Calculated properties

Q: What does PBEsol ΔSCF on r2SCAN+rVV10 geometries give for an N atom (bonded to 2 C and Zr, and to Ru of the surface; one of 2 alike) of intact adsorbed ZrCp(NMe2)3 on bare Ru(0001) (coverage 0.99 per nm²) (remark: its lab check passed, but had no case like this; partly dissociated, with a bond stretched by over 18%)?
A: The N 1s BE (vs. EF, one-point calibration to experiment) is 398.76 eV.

Q: What does GGA-PBEsol give for the Σ35 (513)[11-2] symmetric tilt grain boundary in fcc Cu (pulled along its normal at 0 K with the lateral lattice held, 40-site bicrystal 4.4 Å across at its narrowest with boundaries 12 Å apart) (remark: not checked against measurements; the boundary rearranged before its highest stress)?
A: The relative ideal tensile strength change compared with the pristine crystal tensioned along the same axis in its primitive cell is -15.2 %.

Task: estimate the RPBE result for diffusion of the interstitial C along the coincidence interface of Si-terminated CoSi2(111) with N-terminated WC-type TaN(0001) (matched at 7:12 surface cells, rotated by 10.9°, TaN strained by -2.2% and -2.2%) (remark: the same calculation in r2SCAN missed its lab check; an idealized interface; the defect's lowest form includes an antisite, and might come apart; some host atoms leave their sites in the lowest form; a lower structure may exist; the clean interface may be only metastable).
Answer: defect segregation energy with respect to bulk CoSi2 (negative = bound) -2.46 eV

Task: estimate the LDA on r2SCAN+rVV10 geometries result for a short-circuited TaN(111)/Al0.86B0.14N(0001)/TaN(111) capacitor with a wurtzite film and N-terminated electrodes (8 cation planes thick, ordered alloy with zigzag chains of the rarer cation, rock-salt TaN strained to fit the film, single domain) (remark: the same calculation in r2SCAN+rVV10 missed its lab check; an electrode reconstructed; an interface reacted; includes any change in the interface's bonding).
Answer: change in electron Schottky barrier height on polarization reversal (P away from minus toward the electrode) -0.58 eV

Q: What does optB88-vdW//rev-vdW-DF2 give for the dissociation of adsorbed IrF6 into adsorbed IrF5 and adsorbed F on the Si-terminated (011) surface of IrSi (b < a < c setting) precovered with 7.6 Cl per nm² (1.57 nm² cell) (remark: the same calculation in rev-vdW-DF2 missed its lab check on clean surfaces' barriers; the barrier may be too high, as the path starts above the reactants' lowest state; the layer rearranges into a higher form than its reference, and a lower one may exist; the saddle is mainly another motion than the bond's breaking)?
A: The activation barrier relative to the adsorbed reactant is 0.30 eV.

Task: estimate the r2SCAN+rVV10 result for the reaction Zr-O + NH3 → Zr-NH2 + H-O of one molecule with one Zr-O bond in Zr2Al2O7 glass (at the bond with the lowest transition state found) (remark: barely checked against measurements; a learned potential made the glass; probably about 0.2 eV too low, to judge by coupled cluster on molecules; the search is unsure in glasses with a metal; the attacked bond doesn't fully break).
Answer: activation energy Ea from the lowest-energy pre-reaction state at the bond 1.27 eV

Task: estimate the r2SCAN-D4//ωB97X-D3(BJ) result for the gas-phase ligand exchange RhF6 + SiCl4 → RhClF5 + SiCl3F (remark: not checked against measurements).
Answer: transition-state enthalpy (298 K, quartet, step 2 of 2) relative to infinitely separated reactants 17.8 kJ mol⁻¹

Task: estimate the r2SCAN+rVV10//rev-vdW-DF2 result for the reaction Ti(N(CH3)2)2Cl2* → Ti(CH3NCH2)(N(CH3)2)Cl2* + H* on Al-terminated Al3Ti(110) precovered with 8.6 Cl per nm² (1.4 nm² cell) (remark: the same calculation in rev-vdW-DF2 missed its lab check on clean surfaces' barriers; the surface itself rearranges; may include a further rebuilding of the surface; the layer is metastable).
Answer: activation barrier relative to the adsorbed reactant 1.39 eV and Ea,app (from the gas-phase reactant) 0.72 eV

Q: What does LAK on r2SCAN geometries give for AlN (P63mc) with S on 6.25% of the N sites (3.0×10²¹ cm⁻³) (periodic array of neutral dopants, at the undoped r2SCAN lattice, no spin-orbit coupling) (remark: not checked against measurements)?
A: The calculated mean in-gap impurity-band position ⟨EIB⟩ − E_VBM (majority spin) is 3.32 eV, the calculated lower edge of the majority-spin in-gap impurity band relative to the VBM is 2.79 eV, the calculated upper limit of the majority-spin band of impurity gap states above the valence-band maximum (VBM) is 3.59 eV, the fractional occupation of the majority-spin impurity band in the band gap is 100 %, the S contribution to the majority-spin impurity band in the band gap is 1 % and the projection of the spin-up (majority) in-gap impurity band onto the atoms adjacent to S is 38 %.

Task: estimate the HISS result for a Si dangling bond (backed by three N) with added S near the interface of SiO2 on Si3N4 (6.8 Å into the amorphous Si3N4 from interface 1) (remark: one site in one model; a metastable level in HSE06; the glass itself may hold the carrier; a lower structure may be missing; the passivant also bonds to other atoms; its rebonding leaves an atom further out short of a bond; the same calculation in HSE06 missed its lab check).
Answer: ε(+2/+1) − E_VBM, a-Si3N4 0.12 eV

Q: What does RPBE//r2SCAN+rVV10 give for the reaction O-Ge(OEt)3* + NH3 → O-Ge(NH2)(OEt)2* + EtOH (co-reactant's ligand exchange; following O-H* + Ge(OEt)4 → O-Ge(OEt)3* + EtOH; the grafted Ge is bonded to one O of the surface) on OH-terminated α-cristobalite SiO2(101) with 4.9 OH nm⁻² as single silanols (1.63 nm² cell) (remark: r2SCAN+rVV10 missed its lab check on barriers; a higher saddle may lie on the way)?
A: The ΔE‡ relative to the adsorbed reactants is 1.02 eV, the TS energy relative to isolated reactants is 0.61 eV, the reverse barrier from the adsorbed products is 0.61 eV and the overall barrier height including desorption, max(Ej − Ei) over all states i and later states j is 1.02 eV.

Task: estimate the r2SCAN+rVV10//rev-vdW-DF2 result for the reaction Mo((CH3)3CN)2(N(CH3)2)2* → Mo((CH3)3CN)2(CH3NCH2)(N(CH3)2)* + H* on Si-terminated tetragonal MoSi2(112) precovered with 1.8 (CH3)3CN per nm² (1.65 nm² cell) (remark: the same calculation in rev-vdW-DF2 missed its lab check on clean surfaces' barriers; the surface itself rearranges; the barrier may be far too high, as the path may not begin at the reactant's lowest pose; only an estimate, as no saddle converged).
Answer: activation barrier relative to the adsorbed reactant 0.92 eV

Task: estimate the r2SCAN + T-matrix and Boltzmann transport result for Y on Ga's site in zinc-blende GaSb in F-43m (neutral, Y relaxed off the site, like an interstitial beside a vacancy, 1e20 defects/cm³) (remark: this method missed its lab check).
Answer: mean phonon-defect scattering rate τ⁻¹ at a frequency of 0.5 THz 0.38 ns⁻¹, mean phonon-defect scattering rate τ⁻¹ at a frequency of 1 THz 29 ns⁻¹, mean phonon-defect scattering rate τ⁻¹ at a frequency of 1.5 THz 93 ns⁻¹, mean phonon-defect scattering rate τ⁻¹ at a frequency of 2 THz 110 ns⁻¹ and mean phonon-defect scattering rate τ⁻¹ at a frequency of 3 THz 77 ns⁻¹

Task: estimate the rev-vdW-DF2 result for the reaction Ir(hfac)(CO)2(g) + 4 H2O(g) → Ir(s) + CF3CHO(g) + 2 CO2(g) + 3 CO(g) + 5/2 H2(g) + 3 HF(g) (hfac: hexafluoroacetylacetonate) (remark: this method missed its lab check, putting depositions too far uphill).
Answer: reaction energy (electronic) 2.85 eV, free energy change of the reaction at 200 °C, 1 bar of each gas -2.41 eV, free energy change of the reaction at 300 °C, 1 bar of each gas -3.34 eV and free energy change of the reaction at 400 °C, 1 bar of each gas -4.27 eV

Task: estimate the r²SCAN result for interstitial F atom in the vicinity of the a-Al2O3/a-InGaZnO4 interface (0.2 Å into the amorphous Al2O3 from interface 1, bonded to 2 Al at charge +1, bonded to 3 Al at charge -1) (remark: one site in one model; one charge is only metastable; the glass itself may hold the carrier; includes a wider rearrangement of the stack; the same calculation in HSE06 missed its lab check).
Answer: ε(0/-1) − E_VBM, a-InGaZnO4 0.09 eV

Task: estimate the HSE result for a missing Ge atom close to the Al2O3/Ge(001) heterointerface (4.7 Å into the Ge from interface 1, the upper (001) face of Ge against Al2O3, at a site bonded to 4 Ge) (remark: one site in one model; this method missed its lab check).
Answer: isotropic hyperfine coupling constant A_iso of the 73Ge nucleus with the most spin density, charge state -1 -123.4 MHz